Ta in Im-3m, randomly placed Nb atoms on Ta sites, 12.0 per 100 lattice sites
functional: PBEsol
smallest nearest-neighbour separation between niobium atoms: 2.81 angstrom
minimum interatomic distance r_min for Nb-Ta pairs: 2.80 angstrom
smallest nearest-neighbour separation between tantalum atoms: 2.80 angstrom